Cu5Ag4Co in P3m1 was studied in DFT-r2SCAN, where its theoretical band gap equals 0.00 eV.
Bi4Ag2Mg2Sr3 in P-3m1 was studied in rSCAN, where its energy of formation equals -0.71 eV/atom.